| Formula | Symmetry | Theory | Hole mass (along a) [m_e] |
|---|---|---|---|
| Na3NbOF6 | P2_12_12_1 | r2SCAN meta-GGA | 12 |